Formula & Symmetry & Functional & Result \\
\hline
Ba3Ga2Ge4 & C2/m & r2SCAN meta-GGA & plasma frequency 2.93 eV; rms Fermi velocity 4.34 ×10⁵ m/s; resistivity times mean free path 26.3 ×10⁻¹⁶ Ω m²; lowest plasma frequency 2.51 eV; highest plasma frequency 3.33 eV; resistivity times mean free path along best axis 21.0 ×10⁻¹⁶ Ω m² \\
Sc(NH3)3Cl3 & P-1 & r2SCAN+rVV10 & formation energy -1.0 eV per atom \\
orthorhombic KW2O5(AsO4) & P212121, orthorhombic & HSE06 hybrid DFT & calculated least direct gap 3.47 eV; calculated band gap with spin-orbit coupling 3.45 eV; calculated least direct gap with spin-orbit coupling 3.45 eV \\
Pu3Al & Pm-3m & r2SCAN meta-GGA & site moments (Pu) 5.37 μB; site moments (Al) -0.17 μB \\